First-principles data

Crystal; Case; Functional; Remark; Result
dimerized Ge(100)-(2×1) with one terminal Ge-H bond per dimer atom; "etch step (*Ge)2GeF2 + HF(g) + H2O(g) → (*Ge)GeF3 + *GeH + H2O(g) (HF breaking the Ge-Ge back bond, with H2O as the proton's relay; once the site has reacted with 1 HF), simulation cell of 1.28 nm²"; transition-state theory on rev-vdW-DF2//r2SCAN+rVV10; "r2SCAN+rVV10 missed its lab check on barriers; a lower path may exist"; "log₁₀[k(25 °C)/s⁻¹] for reaction from the adsorbed complex -13.6; log₁₀[k(250 °C)/s⁻¹] for reaction from the adsorbed complex -2.9; log₁₀[k(600 °C)/s⁻¹] for reaction from the adsorbed complex 2.8"
otherwise H-passivated Si(110) surface; "reaction SiH3* + H* → SiH2* + H2(g) (elimination from an adsorbed fragment; the group's H leaves with the other site's H) at two bonded surface atoms (Ge-SiH3 and Ge-H), A = 1.25 nm² per surface cell"; transition-state theory on HSE06-D3(BJ)//r2SCAN+rVV10 with a ωB97M-V cluster correction; "not checked against measurements; may be too high, as the path was followed without spin"; "log10[k(400 °C)/s⁻¹] -6.4; log10[k(600 °C)/s⁻¹] -2.0; log10[k(800 °C)/s⁻¹] 0.8; log10[k(1000 °C)/s⁻¹] 2.7"
otherwise H-passivated Si(110) surface; reaction H2O(g) → OH* + H* (dissociative adsorption) at two bonded surface atoms (bare Si and bare Si), A = 1.25 nm² per surface cell; transition-state theory on HSE06-D3(BJ)//r2SCAN+rVV10 with a CCSD(T) cluster correction; r2SCAN+rVV10 missed its lab check on barriers; "lg(k/s⁻¹), adsorbed state → TS, at 800 °C 10.2; lg(k/s⁻¹), adsorbed state → TS, at 1000 °C 10.7"
α-phase Al2O3(0001) surface after hydroxylation, with an areal density of bridging OH of 15.3 nm⁻²; reaction O-H* + SiCl4 → O-SiCl3* + HCl (first ligand exchange), A = 1.37 nm² per surface cell; transition-state theory on r2SCAN+rVV10; this method missed its lab check on barriers; "lg(k/s⁻¹), adsorbed state → TS, at 300 °C 5.0; lg(k/s⁻¹), adsorbed state → TS, at 400 °C 6.0"
α-cristobalite SiO2(101) slab terminated by 4.9 single Si–OH groups per nm² of surface; "etch step (*O)3ZrF + HF(g) → (*O)2ZrF2···*OH (HF adding across the Zr-O back bond; Zr in place of the reacting Si atom), simulation cell of 1.63 nm²"; transition-state theory on HSE06-D3(BJ)//r2SCAN+rVV10 with a CCSD(T) cluster correction; "r2SCAN+rVV10 missed its lab check on barriers; a lower adsorbed state, with the proton already passed, may exist; a lower path may exist"; "log₁₀[k(25 °C)/s⁻¹] for reaction from the adsorbed complex 5.1; log₁₀[k(250 °C)/s⁻¹] for reaction from the adsorbed complex 8.5; log₁₀[k(600 °C)/s⁻¹] for reaction from the adsorbed complex 10.4"
Ti(0001) with 0.8 F per nm² on its terrace; etch step *Ti + *F → TiF(g) (the Ti is an adatom, and takes F from the terrace), 1.19 nm² cell; transition-state theory on rev-vdW-DF2//r2SCAN+rVV10; "not checked against measurements; a higher saddle may lie on the way; its electronic state is in doubt; r2SCAN+rVV10's magnetism here may be an artefact; the products lie above the transition state"; "lg(k/s⁻¹) for passage over the barrier at 25 °C 4.8; lg(k/s⁻¹) for passage over the barrier at 250 °C 8.2; lg(k/s⁻¹) for passage over the barrier at 600 °C 10.0"
hydrogen-passivated silicon (001) 2×1 surface at +1.5% strain parallel to the surface; "reaction C (second layer) + Si (top layer) → C (top layer) + Si (second layer) (direct exchange between the top two layers; the two bonded atoms swap places directly, with no adatom or vacancy to help), A = 2.44 nm² per surface cell"; transition-state theory on HSE06-D3(BJ)//r2SCAN+rVV10; not checked against measurements; "log10[k(400 °C)/s⁻¹] -8.9; log10[k(600 °C)/s⁻¹] -3.7; log10[k(800 °C)/s⁻¹] -0.5; log10[k(1000 °C)/s⁻¹] 1.7"
a-InGaZnO4 with 6.9 OH/nm²; "reaction O-Ga(NMe2)2* + H2O → O-Ga(NMe2)(OH)* + HNMe2 (co-reactant's ligand exchange; following O-H* + Ga(NMe2)3 → O-Ga(NMe2)2* + HNMe2; the grafted Ga is bonded to one O and one OH of the surface), A = 1.16 nm² per surface cell"; transition-state theory on HSE06-D3(BJ)//r2SCAN+rVV10; "r2SCAN+rVV10 missed its lab check on barriers; a higher saddle may lie on the way; a lower path may exist; one patch of a glass that a learned potential made"; "lg(k/s⁻¹), adsorbed state → TS, at 300 °C 6.9; lg(k/s⁻¹), adsorbed state → TS, at 400 °C 7.7"
β-Si3N4(0001) with 6.0 NH2 and 6.0 NH per nm²; etch step (*N)2(*NH)Si(NH2) + HF(g) + HF(g) → (*N)2(*NH)SiF + HF(g) + NH3(g) (HF replacing NH2, with a second HF as the proton's relay), 1.50 nm² cell; transition-state theory on ωB97M-V//r2SCAN+rVV10; "r2SCAN+rVV10 missed its lab check on barriers; a higher saddle may lie on the way; the saddle covers only a later part of the step"; "log10 of the kinetic constant in s⁻¹ for going from an intermediate over the transition state at 25 °C -6.8; log10 of the kinetic constant in s⁻¹ for going from an intermediate over the transition state at 250 °C 1.6; log10 of the kinetic constant in s⁻¹ for going from an intermediate over the transition state at 600 °C 6.1"
clean Si(001)-2×1, strained by −3.0% in its plane; reaction P (adatom) + Si (top layer) → P (top layer) + Si (adatom) (an adatom's exchange into the top layer), 2.22 nm² cell; transition-state theory on HSE06-D3(BJ)//r2SCAN+rVV10; not checked against measurements; "log10[k(400 °C)/s⁻¹] 5.3; log10[k(600 °C)/s⁻¹] 7.1; log10[k(800 °C)/s⁻¹] 8.2; log10[k(1000 °C)/s⁻¹] 9.0"